Simulation summary

Lithium impurity atoms dissolved in niobium carbide (NbC) (Fm3̄m, #225) (Δμi ≤ 0 and vacancy E_f ≥ 0 as the only bounds on the rich limits, no limits from other compounds) was studied in r2SCAN (remark: this method missed its lab check; may not be converged with the cell's size; this route is in doubt), where its activation energy for Nb-vacancy-mediated diffusion at equilibrium under Nb-rich conditions, referenced to the most stable site equals 7.60 eV and its Q (V_Nb mechanism, equilibrium, C-rich, from the most stable site) equals 7.54 eV.